Computed values

a dielectric-dependent hybrid + SOC run on KTaO3–Sr0.5Pb0.5Zr0.25Ti0.75O3 heterointerface, strained to KTaO3 (001) finished: valence band step from Sr0.5Pb0.5Zr0.25Ti0.75O3 to KTaO3 = -1.090 eV, computed bandgap of KTaO3 = 3.775 eV, computed bandgap of Sr0.5Pb0.5Zr0.25Ti0.75O3 = 2.647 eV
a dielectric-dependent hybrid + SOC run on Ca0.5Pb0.5Zr0.75Ti0.25O3–Ba0.5Pb0.5SnO3 heterointerface, strained to PbHf0.75Sn0.25O3 (001) finished: valence band step from Ba0.5Pb0.5SnO3 to Ca0.5Pb0.5Zr0.75Ti0.25O3 = 1.078 eV, computed bandgap of Ca0.5Pb0.5Zr0.75Ti0.25O3 = 3.234 eV, computed bandgap of Ba0.5Pb0.5SnO3 = 3.025 eV
a dielectric-dependent hybrid + SOC run on β-Ga2O3–β-Al0.5In0.5GaO3 heterointerface, strained to β-Al0.5In0.5GaO3 (010) (remark: this method failed a lab check: barrier for holes) finished: valence band step from β-Al0.5In0.5GaO3 to β-Ga2O3 = -0.131 eV
a dielectric-dependent hybrid + SOC run on BiGaO3–Ba0.5Ca0.5GeO3 heterointerface, strained to Ba0.5Ca0.5GeO3 (001) finished: valence band step from Ba0.5Ca0.5GeO3 to BiGaO3 = 1.085 eV, computed bandgap of BiGaO3 = 3.489 eV, computed bandgap of Ba0.5Ca0.5GeO3 = 2.394 eV
a dielectric-dependent hybrid + SOC run on La0.5Y0.5InO3/LaScO3 on K0.5Ag0.5NbO3(001) finished: valence band step from LaScO3 to La0.5Y0.5InO3 = 0.186 eV, computed bandgap of La0.5Y0.5InO3 = 4.883 eV, computed bandgap of LaScO3 = 6.209 eV
a dielectric-dependent hybrid + SOC run on AgTaO3–BiScO3 heterointerface, strained to NdScO3 (001) finished: valence band step from BiScO3 to AgTaO3 = -0.077 eV, computed bandgap of AgTaO3 = 3.193 eV, computed bandgap of BiScO3 = 3.494 eV
a dielectric-dependent hybrid + SOC run on SrTiO3–CaSnO3 heterointerface, strained to CaSnO3 (001) finished: valence band step from CaSnO3 to SrTiO3 = 1.053 eV, computed bandgap of SrTiO3 = 3.407 eV, computed bandgap of CaSnO3 = 4.986 eV
HSE06 + SOC run on GaAs/ZnSe on GaAs(110) finished: valence band step from ZnSe to GaAs = 0.945 eV, computed bandgap of GaAs = 1.304 eV, computed bandgap of ZnSe = 2.318 eV; vs experimental value: the interface of GaAs with ZnSe: valence band offset = 0.96 eV (in size, ZnSe deposited on GaAs at 300 C)